Simulation summary

- Sr2ZrTiO6 (P4/mmm): PBE formation energy -3.2 eV per atom
- PtTa$_4$C$_4$Sn (P3m1, No. 156): LAK volume 16 Å³ per atom
- KTaO$_3$ (Pm-3m, No. 221), biaxially strained by -3% in the (001) plane, cell otherwise fixed: PBE (remark: doubtful) hole mass (harmonic mean over directions) 1.447 m_e
- Ti$_5$Ge$_3$ (P6$_3$/mcm, No. 193), -1% axial strain in the [1-100] direction: PBE density of states within about 0.4 eV of the Fermi level 0.722 states/eV per atom